Calculated properties

According to DFT-LDA, wurtzite GaN with Sr on 4.17% of the cation sites and Ge on 4.17% of the cation sites (stress-free, one quasi-random Ga44Sr2Ge2N48 cell, uniform polarization reversal through the layered hexagonal structure) (remark: not checked against measurements) has an energy barrier to polarisation reversal, ΔEb of 469.1 meV per formula unit, a ΔE(reversed − initial), same dopant site occupancy of 2.6 meV per formula unit and a half of the polarisation reversal 2P_s along the c-axis of 134.0 μC/cm2.
At the LAK on r²SCAN geometries level, heavily Tl-doped Si3Ge (P-4m2) with 3.12% substitution on the Ge sublattice (3.8×10²⁰ cm⁻³) (ordered alloy, neutral dopants in a periodic supercell, undoped r2SCAN lattice parameters, without SOC) (remark: not checked against measurements) shows an E_VBM − EF (pristine host, rigid bands, equal hole concentration) of 0.182 eV and a density of states at EF with the host bands unperturbed and EF shifted to give the same hole concentration of 3.4e+21 per eV per cm³.
According to RPBE//rev-vdW-DF2, the dissociation of adsorbed Ni(PF3)4 into adsorbed Ni(PF3)3 and PF3 on the Al/Ni-terminated NiAl(110) surface bearing 2.4 CH3 per nm² (surface cell area 1.64 nm²) has a transition-state energy relative to the gas-phase reactant of 1.81 eV and a change in transition-state energy from the clean surface, with both energies relative to the gas of 0.15 eV.
According to ωB97M-V/SMD//B3LYP-D4 with no outer waters, aqueous [Sb(H2PO4)(OH)5]⁻ (octahedral, singlet, ligand bound by 1 phosphoryl O, protonated at phosphoryl O ×2; ligand, in any protonation state: phosphate) has a Wiberg bond order from Sb to the ligand's phosphoryl O of 0.44, a min. Sb–O(hydroxo) Wiberg bond order (WBO) of 0.54 and a maximum antimony–hydroxide bond order (Wiberg) of 0.61.